Simulation summary

Within DFT (r2SCAN), the N_{O}–Ta_{Hf} center in polar orthorhombic HfO2 [Pca2_1] (in its lowest form at each charge) (remark: not checked against measurements) is found to have a lowest eigenvalue of the elastic dipole tensor in charge state 0 (positive for lattice expansion) of -3.6 eV, a middle principal value of the elastic dipole tensor Pij at q = 0 (positive = expands the crystal) of -1.8 eV and a largest eigenvalue of the defect force-dipole tensor at charge 0 (positive when the defect expands the lattice) of -0.6 eV.

Within HISS, La_{Al} in alpha-Al2O3 [R-3c] (net spin 1 μB at charge +1 and 0 μB at charge 0) (remark: the carrier changes its orbital on the way; such barriers missed their lab check, and real ones can be far lower) is found to have a non-radiative hole-capture barrier by Marcus theory, starting from charge state 0 of 0.02 eV.